DFT results

- rhombohedral Cs2PbCdBr3Cl3 in R3: DD-RSH-CAM with spin-orbit coupling calculated excess of the least direct gap over the band gap by DD-RSH-CAM 0.70 eV
- β-PtI2 in P21/c: r2SCAN net magnetic moment 0.00 μB per atom
- alpha-TiNI in Pmmn: r2SCAN+rVV10 density 5.02 g/cm³, energy above competing phases -1 meV/atom, cohesive energy 5.11 eV/atom
- cubic CoNiBe2 in Fm-3m: PBEsol phonon-limited resistivity at 300 K along the best direction 3.70 μΩ cm, ratio of the highest to the lowest resistivity by direction 1.00, phonon-limited resistivity at 77 K by Ziman's formula 0.29 μΩ cm, rise of the phonon-limited resistivity with temperature at 300 K 0.440 % per K, Drude lifetime of the electrons at 300 K 39.4 fs, plasma energy in PBEsol 5.79 eV